low-density non-crystalline InGaZnO4 (mass density 4.75 g/cm³), Zn atom (neighbours O at 1.89, 1.95, 1.99 and 2.10 Å; nearest metal In at 2.98 Å; 3.66 Å from the defect) at an O vacancy holding two H (charge +1; as two H on metals; the missing O was bonded to 2 In and 1 Ga; nearest metals Ga at 1.7 Å, In at 2.0 Å, In at 2.4 Å, Ga at 3.3 Å and Zn at 3.9 Å) | r²SCAN (remark: a learned potential made the glass; the structure isn't a minimum in HSE06; this form is never the stable one in HSE06) | net s spin on the atom (in its PAW sphere) 0.000 electrons | net p spin on the atom (in its PAW sphere) 0.002 electrons | net d spin on the atom (in its PAW sphere) 0.004 electrons
am-SiO2 with a surface OH concentration of 4.1 per nm², Ru atom (in a molecule with no bond to the surface; bonded to 10 C) of intact adsorbed RuCp2, coverage 0.69 per nm² | r2SCAN ΔSCF on r2SCAN+rVV10 geometries (remark: its lab check passed, but had no case like this; one small patch, and a learned potential made the glass; the surface is metastable, as it has a lower form; its calibration, in a metal, may not carry over; less sure for a transition metal in a compound) | core-level Ru 3d5/2 binding energy (from the vacuum level of the adsorbate-free surface, calibrated to one measured line) 286.03 eV